First-principles data

ZnTi3N2 (P63/mmc) was studied in r²SCAN, where its unscreened free-electron (Drude) plasma energy equals 2.60 eV, its LSPR quality factor −ε′/ε″ (λ = 633 nm) equals 0.01, its solar energy absorption of an opaque layer equals 40 %, its visible transmittance T_vis at a film thickness of 10 nm equals 23 % and its absorptive part ε_2 of the interband dielectric function averaged from 800 to 2500 nm equals 43.
Within r²SCAN, MgRu2Si (Fm-3m) is found to have an unscreened free-electron (Drude) plasma energy of 7.50 eV, a lowest plasmon energy of 20.65 eV, a LSPR quality factor −ε′/ε″ (λ = 633 nm) of 0.67, a solar energy absorption of an opaque layer of 32 %, a visible transmittance T_vis at a film thickness of 10 nm of 58 % and an absorptive part ε_2 of the interband dielectric function averaged from 800 to 2500 nm of 5.0.